SrMgZnF6 (space group P-31c) was studied in DFT-r2SCAN, where its electron density of states mass equals 0.55 m_e, its effective density of conduction states at 300 K equals 1e+19 per cm³, its distance to the next conduction band equals 1.20 eV, its hole mass equals 18 m_e, its hole density of states mass equals 22 m_e and its effective density of valence states at 300 K equals 2.5e+21 per cm³.